DFT results

CaPd₁₂ [P6/mmm, No. 191], Co-for-Pd substitution (Co_Pd) (10-fold site), 1 in 36 | r²SCAN+rVV10 (remark: doubtful: it includes the strain energy of another functional's geometry) | substitution energy -0.13 eV
V₄In₂CN [P3̄m1, No. 164], P-for-N substitution (P_N), 1 in 4 | r2SCAN meta-GGA | D(E) averaged from about 0.4 eV below to about 0.4 eV above E_F 0.735 states/eV per atom
Ti₂PBi [P6₃/mmc, No. 194] | HSE06 hybrid DFT | D(E) averaged from about 0.2 eV below to about 0.2 eV above E_F 0.265 states/eV per atom
CuZn₃Ga [Cmcm, No. 63], (1 1 0)-oriented surface, 8.1 Å film | HSE06 hybrid DFT | calculated band gap 0.00 eV
AgCuAu₂Sn₂ [Cmme, No. 67], (1 1 0)-oriented surface, 5.3 Å film | HSE06 hybrid DFT (remark: doubtful: it includes the strain energy of another functional's geometry) | surface formation energy 0.58 J/m2
Ba₃In₂O₄S₂ [I4/mmm, No. 139], (1 0 1)-oriented surface, 8.4 Å film | HSE06 hybrid DFT | calculated minimum direct band gap 1.618 eV
Sn₆S₂SeTe₃ [C2/m, No. 12], Po-for-Te substitution (Po_Te) (site 2 of 2), 1 in 9 | revPBE0 (remark: doubtful) | calculated largest spacing between adjacent energy levels near the Fermi level 0.433 eV | calculated energy separation between the highest filled and lowest empty states 0.433 eV
Li4CuNCl2 [Immm], (100) surface, 3.6 Å film | HSEsol | IP 5.23 eV
Ag₅In₂Sn₂ [P1̄, No. 2], (0 0 1)-oriented surface, 11.2 Å film | optPBE-vdW | work function Φ 4.23 eV
MgCd₃Te₄ [Amm2, No. 38], Zn-for-Cd substitution (Zn_Cd) (site 1 of 2), 1 in 12 | GAM | substitution energy 0.15 eV
Zr₃Nb₂MoN₆ [P3m1, No. 156], Ta-for-Nb substitution (Ta_Nb) (site 2 of 2), 1 in 8 | r²SCAN+SOC (remark: doubtful: it includes the strain energy of another functional's geometry) | substitution energy 0.09 eV
Sc₂N [R3̄m, No. 166] | DFT (PBEsol) | D(E) averaged from about 0.2 eV below to about 0.2 eV above E_F 0.860 states/eV per atom | modulus of rigidity (Hill average) 48.76 GPa | Young's modulus (Voigt–Reuss–Hill average) 126.4 GPa | c11 244.1 GPa | c12 64.85 GPa | c13 31.93 GPa